Calculated properties

single Co adatom on the Mo(110) surface whose outermost layer is one-quarter Cr by PBEsol (remark: the program warned about an electronic state; functionals disagree on its spin; the added element's arrangement is assumed) => energy change on exchange with a surface atom 0.820 eV
single W adatom on one layer of pseudomorphic Ir on Cu(111) by r2SCAN+rVV10 (remark: the adatom is metastable, as it's lower once it enters or rearranges the surface; the adatom is partly embedded, or the surface buckles under it; the added element's arrangement is assumed) => energy change on exchange with a surface atom -0.677 eV